{"formula": "CeIr3", "sg": "R-3m", "xc": "r2SCAN", "imaginary part of the dielectric constant due to interband transitions at 3 eV": 21, "imaginary part of the dielectric constant due to interband transitions at 5 eV": 9.4}
{"formula": "Hf2Pd4In3", "sg": "No. 164", "xc": "r2SCAN", "unscreened free-electron (Drude) plasma energy [eV]": 3.53, "minimum unscreened plasma energy over polarizations [eV]": 3.10, "lowest plasmon energy ħω_pl [eV]": 12.54, "solar absorptivity of the opaque material [%]": 46, "T_lum (film thickness 10 nm) [%]": 31, "hyperbolic window width [eV]": 0.00}
{"formula": "SrAu6Bi2", "sg": "No. 71", "xc": "r2SCAN", "NN Au–Au separation [Å]": 2.69, "dNN(Au–Bi) [Å]": 2.87, "dNN(Sr–Au) [Å]": 3.12}
{"formula": "LaCu3S3", "sg": "No. 162", "xc": "r2SCAN", "in-plane (ab) electron effective mass [m_0]": 0.92, "me*[001] [m_0]": 0.97}
{"formula": "Pr3Si2O7Cl3", "sg": "P21", "xc": "r2SCAN", "electron effective mass along the b axis [m_0]": 0.71, "me* at 5° from a [m_0]": 2.7, "electron effective mass me* at 5° from the (001) normal [m_0]": 4.8}
{"formula": "Hg2AuInS4", "sg": "I-42m", "xc": "r2SCAN+rVV10", "colour parameter L*": 60, "CIELAB red-green coordinate a*": -1, "b*": 5, "C* (CIELAB color)": 5}
{"formula": "Co2Ni5Pt4", "sg": "No. 12", "xc": "r2SCAN", "formation energy [eV atom⁻¹]": 0.0}
{"formula": "PdAuGa4", "sg": "P4/mmm", "xc": "r2SCAN", "400–700 nm absorption cross section per volume of a sphere in water in the small-particle limit [μm²/μm³]": 14, "700–1350 nm absorption cross section per volume of a sphere in water in the small-particle limit [μm²/μm³]": 2.8}
{"formula": "Y4Mo2Ga3C3", "sg": "C2/c", "xc": "r2SCAN", "resistivity × MFP, worst axis [×10⁻¹⁶ Ω m²]": 58.1}
{"formula": "SrAg2Au", "sg": "No. 63", "xc": "r2SCAN", "real part of the dielectric function at 633 nm": -9.2, "imaginary part of the dielectric function at 633 nm": 14}
{"formula": "LiCuSbO4", "sg": "No. 74", "xc": "r2SCAN", "density-of-states mass of conduction electrons [m_0]": 6.7, "effective density of states in the conduction band at 300 K [cm^-3]": 4.3e+20, "gap to the next-higher conduction band in the same spin channel [eV]": 0.00, "separation between the spin-up and spin-down conduction band minima [eV]": 0.40, "effective mass (holes) [m_0]": 3.5, "density of states effective mass of holes [m_0]": 3.9}
{"formula": "Sc6Hf2Zr", "sg": "No. 187", "xc": "r2SCAN", "resistivity × MFP, worst axis [×10⁻¹⁶ Ω m²]": 204, "transport spin polarisation [%]": 10}
{"formula": "C9H11N3O2S", "sg": "No. 9", "xc": "r2SCAN+rVV10 shifted to the HSE06 gap", "static refractive index n(0)": 1.94, "electronic contribution to the dielectric constant": 3.77, "refractive index at 589 nm": 2.07, "birefringence Δn at long wavelengths": 0.133, "birefringence at 589 nm": 0.243, "V-number": 7.7}
{"formula": "TiNb", "sg": "No. 129", "xc": "r2SCAN", "real part of the dielectric function at 633 nm": -5.7, "imaginary part of the dielectric function at 633 nm": 15}
{"formula": "Ba2Ag3Au", "sg": "No. 69", "xc": "r2SCAN", "NN Ag–Ag separation [Å]": 2.78, "dNN(Ag–Au) [Å]": 2.81, "dNN(Ba–Au) [Å]": 3.52}
{"formula": "Sr2Pd5Ga4", "sg": "No. 69", "xc": "r2SCAN", "elastic stiffness C11 [GPa]": 157, "elastic stiffness C12 [GPa]": 57.0, "elastic stiffness C13 [GPa]": 80.1, "elastic stiffness C22 [GPa]": 97.3, "elastic stiffness C23 [GPa]": 71.1, "elastic stiffness C33 [GPa]": 153}
{"formula": "La6RuZn5", "sg": "No. 71", "xc": "r2SCAN", "La 5d partial density of states at the Fermi level per eV per La atom": 0.94, "La 4f partial density of states at the Fermi level per eV per La atom": 0.13, "Ru 4d partial density of states at the Fermi level per eV per Ru atom": 0.42, "Zn 3d partial density of states at the Fermi level per eV per Zn atom": 0.013}
{"formula": "LaCu2Ga2", "sg": "No. 139", "xc": "r2SCAN", "colour parameter L*": 74, "CIELAB red-green coordinate a*": 11, "b*": 3, "C* (CIELAB color)": 11}
{"formula": "L10 MnIr", "sg": "No. 123", "xc": "r2SCAN", "remark": "metallic, and in good metals electrons carry most of the heat", "Wiedemann–Franz estimate of the electron thermal conductivity in PBEsol at 300 K [W m-1 K-1]": 78, "ratio of bulk to shear moduli (K/G)": 1.50, "P-wave velocity VP [km s⁻¹]": 5.31, "transverse elastic wave velocity vt [km s⁻¹]": 3.15, "average sound speed v_avg [km s⁻¹]": 3.49, "TD [K]": 436, "lower limit of lattice thermal conductivity [W m-1 K-1]": 1.1}
{"formula": "Rb2NaNbSe4", "sg": "No. 70", "xc": "r2SCAN+rVV10", "cell volume per atom [Å3/atom]": 34}
{"formula": "Mg14ZnNiO16", "sg": "No. 47", "xc": "r2SCAN+U", "E_hull [meV atom⁻¹]": 6, "calculated density [g/cm3]": 4.02}
{"formula": "C35H27N3O2", "sg": "No. 5", "xc": "HSE06", "theoretical direct gap Eg^dir [eV]": 4.19, "theoretical band gap with SOC [eV]": 4.19}
{"formula": "MgRh2In2", "sg": "No. 127", "xc": "r2SCAN", "Rh 4d PDOS per atom integrated over occupied states": 8.6, "rhodium 4d band centre (filled states only, Fermi level at zero) [eV]": -2.29, "In 5s PDOS per atom integrated over occupied states": 1.1, "indium 5s band centre (filled states only, Fermi level at zero) [eV]": -6.37, "In 5p PDOS per atom integrated over occupied states": 2.3, "indium 5p band centre (filled states only, Fermi level at zero) [eV]": -3.41}
{"formula": "CaMg2MnSe4", "sg": "I4/mmm", "xc": "r2SCAN", "net magnetic moment μ [μ_B/atom]": 0.0}